Simulation summary

DFT (r2SCAN) predicts that Be3Te2Se (space group Cmc2_1) (temperature: 300, carriers: holes, doping: 19) has an AMSET hole mobility along the second-best axis at 300 K of 342 cm2/V·s, a fraction of hole scattering due to polar phonons in the pure crystal at 300 K of 76 %, a Fröhlich scattering rate for holes in the pristine material at 300 K of 8.2 per ps, an AMSET-calculated mobility at 300 K for a hole concentration of 10¹⁹ cm⁻³ of 84 cm2/V·s, a hole conductivity σ_p from AMSET (10¹⁹ holes/cm³, 300 K) of 135 S/cm and a maximum p-type thermoelectric figure of merit at 300 K (assumed κ_L) of 0.21.